We ran HSE06 on a defect pair of a vanadium atom occupying a silicon lattice site and a beryllium atom occupying a silicon lattice site in 4H-SiC (4H polytype, charge -2, spin 1/2, on the hexagonal site of Si and the quasi-cubic site of Si, about Cs symmetry, nucleus: C with 3 Si at 1.85 to 1.88 Å and 1 V at 1.98 Å, 1.98 Å from the atom with the most spin, mean of 2 alike) and found that its isotropic ¹³C hyperfine coupling constant is -15.7 MHz, its ¹³C anisotropic hyperfine parameter b (A∥ = a + 2b) is 1.13 MHz, its Voronoi spin population of the atom is -0.009 electrons, its spin-up minus spin-down s occupation in the atom's PAW sphere is -0.003 electrons and its p-projected spin magnetization within the atom's PAW sphere is -0.015 electrons.
We ran DD-PBE0 on HSE06 geometries on a substitutional palladium dopant (PdC) in cubic diamond (C) (charge 0, spin 1, about C3v symmetry, nucleus: C with 3 C at 1.50 to 1.51 Å and 1 Pd at 1.85 Å, 1.85 Å from the atom with the most spin) and found that its isotropic ¹³C hyperfine coupling constant is -5.49 MHz, its ¹³C anisotropic hyperfine parameter b (A∥ = a + 2b) is -1.61 MHz and its Voronoi spin population of the atom is -0.014 electrons.